harmonic transition-state theory on r²SCAN+rVV10//rev-vdW-DF2 predicts that the elementary step OOH* + * → OH* + O* on Ru(0001) (remark: the same calculation in rev-vdW-DF2 missed its lab check on barriers; a bond is so stretched that an adsorbate may be little more than its pieces; the path may not begin at the reactant's pose; no saddle was found on the path) has a decadic logarithm of the forward rate coefficient in s⁻¹ at 200 °C of 12.9, a decadic logarithm of the forward rate coefficient in s⁻¹ at 300 °C of 13.0 and a decadic logarithm of the forward rate coefficient in s⁻¹ at 400 °C of 13.1.